Calculated properties

* HfVCN (P4/mmm): PET-OMat-S (machine-learned potential) ΔE_f -0.96 eV/atom
* ordered InP0.5Sb0.25As0.25 (P-4m2), (1+1) SL: PET-MAD-S 1.6+D3(BJ) (machine-learned potential) ΔE_f -0.29 eV/atom
* CoNiAl2 (P4/mmm): PET-OMat-S (machine-learned potential) ΔE_f -0.62 eV/atom
* ordered K2AgAs0.5P0.5 (C2/m), (2+2) SL: DFT-PBE ΔE_f -0.39 eV/atom
* NbW2 (Fmmm): PW91 (remark: doubtful: it includes the strain energy of another functional's geometry) ΔE_f -0.04 eV/atom
* ZrSnSSe3 (P3m1), (2+2) SL: SevenNet-l3i5+D3(BJ) (machine-learned potential) ΔE_f -0.90 eV/atom
* CsSnI2Br perovskite (P4/mmm): DFT-PBEsol ΔE_f -1.18 eV/atom
* ordered Cd0.25Hg0.25Zn0.5S (P3m1), (1+1) SL: PBE+D3(BJ) ΔE_f -0.61 eV/atom
* Cd2MgZnAs2I2 (Pm), 2 + 2 superlattice: DFT-PBEsol ΔE_f -0.35 eV/atom
* YIrMg (Imma): DFT-PBE ΔE_f -0.45 eV/atom
* ordered Cd0.75Zn0.25Te0.25S0.25Se0.5 (Pm), (2+2) SL: DFT-PBE (remark: doubtful: it includes the strain energy of another functional's geometry) ΔE_f -0.56 eV/atom
* AuCuPd (P2/c), (2+2) SL: PET-OMat-S (machine-learned potential) ΔE_f -0.06 eV/atom